DFT results

According to optB88-vdW, Al4P2AsSb in Pmm2 (at 0.5 GPa) has a calculated smallest valence-to-conduction band gap at the same k-point of 0.814 eV.
At the PET-OMat-S (machine-learned potential) level, TaMoB<sub>2</sub> in C2 shows an average volume per atom of 10.9 Å³/atom.
According to DD-RSH-CAM, In<sub>3</sub>AlAs<sub>4</sub> in P3m1 (ε<sub>biax</sub> = -0.75% in the (0001) plane) has a calculated energy band gap of 0.88 eV.
According to DFT-r2SCAN, GeSi<sub>3</sub>O<sub>8</sub> in P2/m has an average volume per atom of 8.2 Å³/atom.
At the vdW-DF-cx level, Rb<sub>2</sub>NaBaF<sub>6</sub> in Fm-3m shows an average volume per atom of 20.8 Å³/atom.
At the SevenNet-l3i5 (machine-learned potential) level, Sn<sub>3</sub>SbO<sub>4</sub>F<sub>3</sub> in R3 (remark: without LO-TO splitting) shows a highest Γ-point phonon frequency of 678 cm⁻¹.
At the SevenNet-l3i5 (machine-learned potential) level, Hf<sub>3</sub>Nb<sub>3</sub>Pd<sub>2</sub> in Immm shows a formation energy per atom of -0.30 eV atom⁻¹.
At the DFT-PBEsol level, Ag<sub>2</sub>GeTe<sub>3</sub> in Cmc2<sub>1</sub> (remark: doubtful: the gap is so narrow that the bands may be crossed or inverted) shows a calculated energy band gap of 0.09 eV. When Ag2GeTe3 (phase not stated) is measured, the band gap is 0.25 eV (thermal gap, transport).
According to DFT-r2SCAN, Zn<sub>2</sub>Pd<sub>3</sub>PtSi<sub>4</sub> in C2 has a mean bond length at the Pt site for 9-fold coordination of 2.605 Å and a mean bond length at the Pd site for 9-fold coordination of 2.613 Å.
At the r2SCAN+D3(BJ) level, Zr<sub>2</sub>S<sub>3</sub>Te in Pm shows an average volume per atom of 25.3 Å³/atom.
According to PET-MAD-S 1.6 (machine-learned potential), Zn<sub>8</sub>S<sub>5</sub>Te<sub>3</sub> in P3m1 has a polycrystalline shear modulus in the Voigt-Reuss-Hill approximation of 29.29 GPa, an aggregate Young's modulus Y (VRH) of 75.89 GPa, a second-order elastic constant C<sub>11</sub> of 102.2 GPa, a second-order elastic constant C<sub>12</sub> of 44.03 GPa, a second-order elastic constant C<sub>13</sub> of 35.87 GPa and a second-order elastic constant C<sub>33</sub> of 121.3 GPa.
According to mBEEF, Ga3PSb2 in P3m1 (at 2 GPa) has a D(E) averaged from about 0.2 eV below to about 0.2 eV above E<sub>F</sub> of 0.026 states/eV per atom.
According to DFT-HSE06, InGaPSb in Pmm2 (ε_[100] = +3%, uniaxial) has a longest Sb bond length in the first coordination shell of 2.780 Å and a ⟨ε<sub>⊥</sub>⟩ of -0.750 %.
At the DFT-PBEsol level, La3CuSnSe7 in P63 (-1.5% uniaxial strain along [11-20]) shows a min. optical phonon freq. at Γ (imag. as negative) of 39.63 cm⁻¹.
At the DFT (LDA) level, Zr<sub>6</sub>Ta<sub>3</sub>Ir<sub>2</sub>Rh in Cmmm (ε<sub>biax</sub> = +0.75% in the (100) plane) shows a calculated energy band gap of 0.00 eV.
According to DFT-r2SCAN, LaY3Pd4O10 in Pm (+2.4% biaxial strain in the (001) plane, other dimensions held) has a min. optical phonon freq. at Γ (imag. as negative) of 82.31 cm⁻¹, a relative permittivity ε<sub>r</sub> (electronic contribution, averaged over directions) of 6.603 and a n<sub>avg</sub> (long-wavelength limit, mean over directions) of 2.570.